crystal & space group & case & method & remark & result & experimental value \\
\hline
trigonal Hf4ZrTa5Si6 & P3 & +3.6% biaxial strain in the (0001) plane & DFT-PBEsol & - & unit-cell edge length a 7.951 angstrom; unit cell dimension c 5.245 angstrom; mass per unit volume 10.86 g/cm³; average nearest-neighbour interatomic distance 2.696 angstrom; d_min(Ta–first shell) 2.616 angstrom; distance from Ta to its farthest first-shell neighbor 2.869 angstrom & - \\
orthorhombic SrTaNb2O6 & Amm2 & -3% biaxial strain in the (100) plane & DFT (LDA) & - & unit-cell edge length a 2.978 angstrom; cell parameter along the b axis 11.27 angstrom; unit cell dimension c 7.070 angstrom; mass per unit volume 7.703 g/cm³; average nearest-neighbour interatomic distance 2.007 angstrom; d_min(O–first shell) 1.897 angstrom & - \\
MgZnSiO4 & Imma & +2.4% uniaxial strain along [010] & DFT-r2SCAN & - & unit-cell edge length a 5.674 angstrom; cell parameter along the b axis 5.913 angstrom; unit cell dimension c 8.021 angstrom; mass per unit volume 4.487 g/cm³; average nearest-neighbour interatomic distance 1.777 angstrom; d_min(Mg–first shell) 2.063 angstrom & - \\
tetragonal Co2IrPd2Si5 & P4mm & at 9 GPa & DFT-PBEsol & - & unit-cell edge length a 2.810 angstrom; unit cell dimension c 14.99 angstrom; mass per unit volume 9.306 g/cm³; average nearest-neighbour interatomic distance 2.440 angstrom; d_min(Pd–first shell) 2.567 angstrom; distance from Pd to its farthest first-shell neighbor 3.026 angstrom & - \\
Mn5Cr6VO16 & P1 & - & PBE+U & - & unit-cell edge length a 6.054 angstrom; cell parameter along the b axis 6.071 angstrom; unit cell dimension c 10.53 angstrom & - \\
Mn4Sb2O9 & Pbam & - & PBE+U & - & unit-cell edge length a 7.993 angstrom; cell parameter along the b axis 8.448 angstrom; unit cell dimension c 6.188 angstrom & - \\
trigonal ordered GeSe0.5Te0.5 & P3m1 & -0.75% uniaxial strain along [11-20] & DFT-PBEsol & - & unit-cell edge length a 4.040 angstrom; unit cell dimension c 20.32 angstrom; mass per unit volume 6.132 g/cm³; average nearest-neighbour interatomic distance 2.738 angstrom; d_min(Te–first shell) 2.802 angstrom; distance from Te to its farthest first-shell neighbor 3.091 angstrom & - \\
hexagonal Ti3Co3Ge2Si & P-6 & - & DFT-PBEsol & - & unit-cell edge length a 6.039 angstrom; unit cell dimension c 3.731 angstrom; mass per unit volume 6.959 g/cm³; average nearest-neighbour interatomic distance 2.400 angstrom & - \\
tetragonal Co3Pt2Cu3 & P4mm & -2% biaxial strain in the (001) plane & DFT-PBEsol & - & unit-cell edge length a 3.572 angstrom; unit cell dimension c 7.445 angstrom; mass per unit volume 13.24 g/cm³; average nearest-neighbour interatomic distance 2.496 angstrom; d_min(Co–first shell) 2.446 angstrom; distance from Co to its farthest first-shell neighbor 2.679 angstrom & - \\
orthorhombic AgCu2Sn & Pmm2 & - & DFT-PBEsol & - & unit-cell edge length a 4.416 angstrom; cell parameter along the b axis 5.593 angstrom; unit cell dimension c 4.989 angstrom; mass per unit volume 9.532 g/cm³; average nearest-neighbour interatomic distance 2.718 angstrom & - \\
triclinic In2Ga3AsN4 & P1 & - & DFT-PBEsol & - & unit-cell edge length a 4.965 angstrom; cell parameter along the b axis 5.934 angstrom; unit cell dimension c 5.982 angstrom; mass per unit volume 6.420 g/cm³; average nearest-neighbour interatomic distance 2.049 angstrom; d_min(As–first shell) 2.368 angstrom & - \\
orthorhombic Ga3AsSb2 & Imm2 & - & DFT-PBE & - & unit-cell edge length a 4.294 angstrom; cell parameter along the b axis 12.86 angstrom; unit cell dimension c 6.051 angstrom; mass per unit volume 5.242 g/cm³; average nearest-neighbour interatomic distance 2.564 angstrom; d_min(Ga–first shell) 2.497 angstrom & - \\
tetragonal Sr2AlTaO6 & P4/mmm & -1% biaxial strain in the (001) plane & DFT-PBEsol & - & unit-cell edge length a 3.885 angstrom; unit cell dimension c 7.852 angstrom; mass per unit volume 6.714 g/cm³; average nearest-neighbour interatomic distance 2.073 angstrom; d_min(Ta–first shell) 1.942 angstrom; distance from Ta to its farthest first-shell neighbor 1.969 angstrom & - \\
Cu2AsCl & P-6m2 & at 4 GPa & PBE+D3(BJ) & - & unit-cell edge length a 4.026 angstrom; unit cell dimension c 15.43 angstrom; mass per unit volume 5.460 g/cm³; average nearest-neighbour interatomic distance 2.284 angstrom; d_min(Cu–first shell) 2.325 angstrom; distance from Cu to its farthest first-shell neighbor 2.534 angstrom & - \\
trigonal AlB3N2P2 & P3m1 & -2.4% biaxial strain in the (0001) plane & r²SCAN+D3(BJ) & - & unit-cell edge length a 2.541 angstrom; unit cell dimension c 14.78 angstrom; mass per unit volume 3.002 g/cm³; average nearest-neighbour interatomic distance 1.811 angstrom; d_min(P–first shell) 2.016 angstrom; distance from P to its farthest first-shell neighbor 2.048 angstrom & - \\
orthorhombic WAg & Cmmm & at 5 GPa & DFT-PBEsol & doubtful & unit-cell edge length a 3.081 angstrom; cell parameter along the b axis 4.292 angstrom; unit cell dimension c 4.744 angstrom; distance from W to its farthest first-shell neighbor 3.199 angstrom & - \\
Na2ZnV3O8 & R-3m & - & PBE+U & - & unit-cell edge length a 6.056 angstrom; unit cell dimension c 15.74 angstrom & - \\
ZrMo2O8 & - & isolated sheet & DFT-PBEsol & - & unit-cell edge length a 5.894 angstrom; average nearest-neighbour interatomic distance 1.783 angstrom; z_max − z_min of the atomic positions 6.923 angstrom & - \\
monoclinic NiSnNb2O8 & C2/m & -1% biaxial strain in the (001) plane & DFT-PBE & - & unit-cell edge length a 8.812 angstrom; cell parameter along the b axis 5.862 angstrom; unit cell dimension c 6.436 angstrom; mass per unit volume 4.908 g/cm³; average nearest-neighbour interatomic distance 1.878 angstrom; d_min(O–first shell) 1.778 angstrom & - \\
tetragonal InAl2F9 & P4/mmm & at 6 GPa & DFT-PBEsol & - & unit-cell edge length a 3.785 angstrom; unit cell dimension c 11.14 angstrom; mass per unit volume 3.535 g/cm³; average nearest-neighbour interatomic distance 1.833 angstrom; d_min(Al–first shell) 1.750 angstrom; distance from Al to its farthest first-shell neighbor 1.892 angstrom & - \\
Te4Se5 & P1 & -1.5% biaxial strain in the (100) plane & DFT-PBEsol & - & unit-cell edge length a 6.933 angstrom; cell parameter along the b axis 6.779 angstrom; unit cell dimension c 6.780 angstrom; mass per unit volume 6.140 g/cm³; average nearest-neighbour interatomic distance 2.603 angstrom; d_min(Te–first shell) 2.665 angstrom & - \\
tetragonal Gd2CuO4 & I4/mmm & -1.5% uniaxial strain along [110] & DFT-PBEsol & - & unit-cell edge length a 3.837 angstrom; unit cell dimension c 11.82 angstrom; mass per unit volume 8.438 g/cm³; average nearest-neighbour interatomic distance 2.111 angstrom; d_min(Gd–first shell) 2.255 angstrom; distance from Gd to its farthest first-shell neighbor 2.255 angstrom & unstrained Gd2CuO4 (tetragonal, I4/mmm): a = 3.89, c = 11.85 Å \\
orthorhombic MnFeCo2Ni4 & Pmm2 & +1.5% biaxial strain in the (001) plane & DFT-PBEsol & - & unit-cell edge length a 3.529 angstrom; cell parameter along the b axis 3.543 angstrom; unit cell dimension c 6.874 angstrom; mass per unit volume 8.952 g/cm³; average nearest-neighbour interatomic distance 2.450 angstrom; d_min(Ni–first shell) 2.433 angstrom & - \\
ZrSeTe & P-6m2 & - & PBE+D3(BJ) & - & unit-cell edge length a 3.748 angstrom; unit cell dimension c 13.15 angstrom; mass per unit volume 6.179 g/cm³; average nearest-neighbour interatomic distance 2.806 angstrom; d_min(Se–first shell) 2.727 angstrom; distance from Se to its farthest first-shell neighbor 2.727 angstrom & - \\
tetragonal NaLaZr2O6 & I-42m & -1% biaxial strain in the (001) plane & DFT-PBE & - & unit-cell edge length a 5.669 angstrom; unit cell dimension c 8.421 angstrom; mass per unit volume 5.404 g/cm³; average nearest-neighbour interatomic distance 2.183 angstrom; d_min(Na–first shell) 2.675 angstrom; distance from Na to its farthest first-shell neighbor 2.834 angstrom & - \\
VSn2S2Se4 & Cm & +1.5% biaxial strain in the (001) plane & PBE+D3(BJ) & - & unit-cell edge length a 19.87 angstrom; cell parameter along the b axis 3.696 angstrom; unit cell dimension c 5.567 angstrom; mass per unit volume 5.429 g/cm³; average nearest-neighbour interatomic distance 2.555 angstrom; d_min(V–first shell) 2.367 angstrom & - \\
HfZrO4 & Cmmm & - & DFT-PBEsol & - & unit-cell edge length a 6.821 angstrom; cell parameter along the b axis 6.834 angstrom; unit cell dimension c 3.219 angstrom; mass per unit volume 7.386 g/cm³; average nearest-neighbour interatomic distance 2.079 angstrom & - \\
LaYSc2O6 & Pm & - & DFT-PBE & - & unit-cell edge length a 6.163 angstrom; cell parameter along the b axis 3.639 angstrom; unit cell dimension c 6.199 angstrom; mass per unit volume 4.955 g/cm³; average nearest-neighbour interatomic distance 2.129 angstrom; conventional unit cell angle β 94.15 ° & - \\
L10 CoPd & - & - & DFT-PBEsol & - & unit-cell edge length a 2.629 angstrom; unit cell dimension c 3.688 angstrom; mass per unit volume 10.77 g/cm³; average nearest-neighbour interatomic distance 2.618 angstrom; d_min(Pd–first shell) 2.618 angstrom; distance from Pd to its farthest first-shell neighbor 2.629 angstrom & - \\
RhPtCuAl & F-43m & - & DFT-PBEsol & - & unit-cell edge length a 6.041 angstrom; mass per unit volume 11.70 g/cm³; average nearest-neighbour interatomic distance 2.616 angstrom; d_min(Pt–first shell) 2.616 angstrom; distance from Pt to its farthest first-shell neighbor 2.616 angstrom & - \\
orthorhombic Li3SnC2 & Imm2 & at 4 GPa & DFT-PBE & - & unit-cell edge length a 3.939 angstrom; cell parameter along the b axis 5.438 angstrom; unit cell dimension c 17.05 angstrom; mass per unit volume 2.975 g/cm³; average nearest-neighbour interatomic distance 1.913 angstrom; d_min(Li–first shell) 2.028 angstrom & - \\
CaCr2O4 & Fd-3m & spins ferromagnetic & DFT-PBEsol & - & unit-cell edge length a 8.647 angstrom; mass per unit volume 4.276 g/cm³; average nearest-neighbour interatomic distance 2.029 angstrom & CaCr2O4 (phase not stated): density 4.8 g/cm³ (pycnometry) \\